Calculated properties

With r2SCAN, we obtain for an O atom (bonded to 2 In and 1 Ga; 3.55 Å from the defect) at an O vacancy holding one H (charge -1; as H on metal; the missing O was bonded to 2 In and 2 Zn; nearest metals In at 2.0 Å, Zn at 2.0 Å, In at 2.5 Å, Zn at 2.8 Å and Ga at 3.6 Å) in non-crystalline InGaZnO4 (remark: such values missed their lab check; a learned potential made the glass; it may ionize in a larger cell; metals trap two of the electrons, and in HSE06 such forms are almost never as stable as charge +1) a nuclear quadrupole coupling constant C_Q of ¹⁷O of 4.08 MHz and a ηQ of 0.49.